First-principles data

Within DFT (PBEsol), amorphous Ti36Al24C40 (melt-quenched) (remark: some light atoms bonded to each other; not fully relaxed; a learned potential made the glass) is found to have a shortest distance from Al to the nearest Al of 2.49 Å, a shortest distance from Al to the nearest Ti of 2.49 Å, a shortest distance from Al to the nearest C of 1.92 Å, a shortest distance from Ti to the nearest Ti of 2.59 Å, a shortest distance from Ti to the nearest C of 1.95 Å and a shortest distance from C to the nearest C of 1.39 Å.